Simulation summary

Zr2Te (P-3m1) was studied in vdW-DF-cx, where its density of states N(E) averaged over approximately EF ± 0.2 eV equals 0.439 states/eV per atom and its Fermi velocity averaged over the Fermi surface equals 2.122 10⁵ m/s.
Zr2WSi6 (C222) was studied in rVV10, where its density of states N(E) averaged over approximately EF ± 0.2 eV equals 0.240 states/eV per atom.
Within DFT (PBEsol), Ni2ZrMg (P4/mmm) is found to have a density of states N(E) averaged over approximately EF ± 0.2 eV of 0.659 states/eV per atom, a Fermi velocity averaged over the Fermi surface of 4.667 10⁵ m/s, a Voigt–Reuss–Hill shear modulus of 45.53 GPa, a Young's modulus E in the Hill approximation of 118.0 GPa, an elastic tensor component C11 of 147.8 GPa and an elastic tensor component C12 of 88.82 GPa.
TiP (P-6m2) was studied in LDA (VWN), where its density of states N(E) averaged over approximately EF ± 0.2 eV equals 1.379 states/eV per atom, its Fermi velocity averaged over the Fermi surface equals 2.077 10⁵ m/s, its spin polarisation in the vicinity of the Fermi level equals -0.74 % and its maximum local spin moment equals 0.193 Bohr magnetons.
vanadium diphosphide (C2/m) was studied in r2SCAN+D3(BJ), where its density of states N(E) averaged over approximately EF ± 0.2 eV equals 0.133 states/eV per atom.
Within r2SCAN+SOC, Sn3CuBa (I4mm) ((100) plane strained biaxially by +1%, remaining dimensions unchanged) is found to have a density of states N(E) averaged over approximately EF ± 0.2 eV of 0.247 states/eV per atom.
SnAu2Sc (I4/mmm) was studied in HSE06 hybrid DFT, where its density of states N(E) averaged over approximately EF ± 0.2 eV equals 0.296 states/eV per atom and its Fermi velocity averaged over the Fermi surface equals 10.26 10⁵ m/s.
Within DFT-LDA, Cu5Nb (F-43m) (at the lattice parameters of ZrCu5) is found to have a density of states N(E) averaged over approximately EF ± 0.2 eV of 0.496 states/eV per atom.